Simulation summary

With LAK on r2SCAN geometries, we obtain for an O atom (bonded to 1 In, 1 Ga and 1 Zn at 1.92 to 2.08 Å) in amorphous InGaZnO4 quenched at 270 K/ps (sample 8, generated by quenching, no defect introduced) (remark: such values missed their lab check; a learned potential made the glass) a C_Q(¹⁷O) of 3.74 MHz.